Ti3Ru3IrRh2Al3 [Imm2] by r2SCAN meta-GGA (remark: doubtful: the gap is so narrow that the bands may be crossed or inverted) → computed band gap 0.11 eV
LaZnCd [P6₃/mmc] by rSCAN → computed band gap 0.00 eV
MgZn₃TeSe₃ [Pm], keeping the CdZn₃TeSe₃ lattice by AM05 → computed band gap 1.12 eV
BaZnGe [P6̄m2] by SCAN → computed band gap 0.00 eV